{"formula": "Si segregated at the Σ7 (321)[-111] symmetric tilt grain boundary in fcc Cu", "case": "most stable site, solute coverage of 1 atom per 0.96 nm²", "xc": "r²SCAN", "shortest Si-Cu distance from the solute [Å]": 2.28, "Bader charge of the Si solute [e]": 0.20, "Voronoi volume of the Si solute [Å³]": 11.0}